Ba2Hg2O3I2 (space group P-1, No. 2) by DFT (r2SCAN) -> magnetic moment 0.0 μB per atom
LuB2C (space group Pbam, No. 55) by DFT (PBE) -> magnetic moment 0.0 μB per atom
Li5Te2Br (space group Imm2) by HSEsol -> heat of formation -1.2 eV/atom
Cs2CoMn2Te4 (space group P4_222, No. 93) by r2SCAN+rVV10 -> volume per atom 34 Å³/atom
NaBaSb (space group P-62m, No. 189) by DFT (r2SCAN) -> density 4.39 g/cm³, energy relative to the most stable decomposition products -93 meV atom⁻¹, atomisation energy per atom 2.96 eV/atom
ScV2Mn6Ge4 (space group P6/mmm, No. 191) by DFT (r2SCAN) -> volume per atom 14 Å³/atom
RbRuTeO6 (space group Imma, No. 74), transition: Néel by r2SCAN fit to orders, Monte Carlo -> T_N (fit to magnetic configurations) 115 K
K4MgTe3O12 (space group R-3m, No. 166), element: K, temperature: 1200, vacancies: 2 by PET-MAD, by classical dynamics -> log10 K self-diffusivity (or upper limit) in MD simulations with a universal machine-learned force field at T = 1200 K and 2% K-site vacancy concentration -6.02 cm²/s, log10 partial ionic conductivity of potassium at 1200 K with 2% of K sites unoccupied (MD with a universal ML force field, value or upper bound) -1.47 S/cm, Ea for K diffusion (2% K-site vacancies, uMLIP-MD) 0.75 eV
AuVF7 (space group P1) by r2SCAN linear response -> width of the magnon spectrum calculated by linear response 402 meV, Weiss constant θ from linear-response Jij -234 K, linear-response magnon speed 264.2 km/s
Pd3S4Cl2 (space group P-1) by rev-vdW-DF2 -> heat of formation -0.4 eV/atom
CaPbO3 (space group Pnma, No. 62) by r2SCANh -> calculated Eg 1.8 eV
Sn2Mo3O8 (space group R3m, No. 160) by hybrid DFT (HSE06) -> calculated Eg 2.0 eV
Dy3S3I2Br (space group C2/m) by DFT (PBE) -> volume per atom 34 Å³/atom
ZrWI7 (space group Cm, No. 8) by r2SCAN+rVV10 -> density 5.46 g/cm³, energy relative to the most stable decomposition products 61 meV atom⁻¹, atomisation energy per atom 3.33 eV/atom
YRhPdP2 (space group I-4m2, No. 119) by DFT (r2SCAN) -> density 7.49 g/cm³, atomisation energy per atom 5.15 eV/atom, electronic DOS g(EF) 0.65 per eV per atom
Lu2AuO2I3 (space group P-1) by hybrid DFT (HSE06) -> calculated smallest direct gap 3.39 eV